Simulation summary

When Ru(chd)(CO)3 adsorbed on Ru(10-15) precovered with 11.8 H per nm² (1.69 nm² cell, chd: 1,3-cyclohexadiene) is calculated with rev-vdW-DF2 (remark: this method missed its lab check on clean surfaces; an adsorbed state may be short-lived), the adsorption energy (negative if bound) is -2.41 eV.
When GaN(0001) with OH on three of every four top Ga atoms and H2O on the fourth, with adsorbed HCOOH (adsorbed as the whole molecule, 0.95 per square nanometre) is calculated with r2SCAN+rVV10 (remark: not checked against measurements; the slab has an unscreened polarization field; the surface is metastable, as it has a lower form), the adsorption energy (negative if bound) is -0.83 eV.
We ran r2SCAN+rVV10 on CF2 adsorbed on the clean InAs(110) surface (adsorbed as the whole molecule, 0.64 per square nanometre) (remark: this method missed its lab check; a bond of the surface opens) and found that its adsorption energy (negative if bound) is -1.13 eV.
We ran optB88-vdW//rev-vdW-DF2 on Rh(CH2CHCH2)3 adsorbed on Rh(100) (remark: the same calculation in rev-vdW-DF2 missed its lab check; a bond is so stretched that an adsorbate may be little more than its pieces) and found that its adsorption energy (negative if bound) is -4.09 eV and its formation energy (against Rh(s), CH4(g) and H2(g)) is 6.27 eV.
We ran r2SCAN+rVV10//rev-vdW-DF2 on CH3OH adsorbed on Mo(110) precovered with 2.3 acac per nm² (1.75 nm² cell, acac: acetylacetonate) (remark: the same calculation in rev-vdW-DF2 missed its lab check on clean surfaces; the layer has a lower arrangement that the search missed) and found that its adsorption energy (negative if bound) is -1.10 eV.
When SiCl4 adsorbed on Si-terminated tetragonal MoSi2(112) precovered with 1.8 C6H6 per nm² (1.65 nm² cell) is calculated with RPBE//rev-vdW-DF2 (remark: the same calculation in rev-vdW-DF2 missed its lab check on clean surfaces), the adsorption energy (negative if bound) is 0.28 eV.
We ran r2SCAN+rVV10//rev-vdW-DF2 on Nb(CH3)3Cl2 on Si-terminated NbSi2(10-12) with a preadsorbed N(CH3)2 density of 3.3 × 10¹⁴ cm⁻² (A = 1.53 nm²) (remark: the same calculation in rev-vdW-DF2 missed its lab check on clean surfaces; the layer rearranges into a higher form than its reference, and a lower one may exist; the search may have missed a lower arrangement of the layer) and found that its adsorption energy (negative if bound) is -0.94 eV and its change in adsorption energy from the clean surface (positive if weaker) is 0.74 eV.
We ran r2SCAN+rVV10//rev-vdW-DF2 on Ni(iPr-amd)2 adsorbed on Ni/Si-terminated NiSi(111) precovered with 2.6 H per nm² (1.54 nm² cell, iPr-amd: N,N'-diisopropylacetamidinate) (remark: the same calculation in rev-vdW-DF2 missed its lab check on clean surfaces; the layer rearranges into a higher form than its reference, and a lower one may exist) and found that its adsorption energy (negative if bound) is -3.79 eV.
When Al(acac)(CH3)2 adsorbed on Al/Cu-terminated η2-CuAl(001) (axes b < c < a) (acac: acetylacetonate) is calculated with RPBE//rev-vdW-DF2 (remark: the same calculation in rev-vdW-DF2 missed its lab check), the adsorption energy (negative if bound) is -0.32 eV and the formation energy (against Al(s), CH4(g), H2O(g) and H2(g)) is 5.47 eV.
We ran rev-vdW-DF2 on CoCp2 adsorbed on bare Cu(100) (coverage 0.99 per nm², intact) (remark: the same calculation in r2SCAN+rVV10 missed its lab check) and found that its adsorption energy (negative if bound) is -1.12 eV.
When adsorbed SiH3CH3 on the Si-terminated (110) surface of Mo3Si at a preadsorbed Si coverage of 17.7 atoms nm⁻² (A = 1.35 nm²) is calculated with r2SCAN+rVV10//rev-vdW-DF2 (remark: the same calculation in rev-vdW-DF2 missed its lab check on clean surfaces; the search may have missed a lower arrangement of the layer), the adsorption energy (negative if bound) is -0.42 eV.
We ran rev-vdW-DF2//r2SCAN+rVV10 on MoO2Cl2/Si(100)-(2×1)-Br (one Br bonded to each dimer atom) (adsorbed as the whole molecule, 0.85 per square nanometre) (remark: not checked against measurements; at best metastable, as a reacted form is lower in r2SCAN+rVV10) and found that its adsorption energy (negative if bound) is -0.28 eV.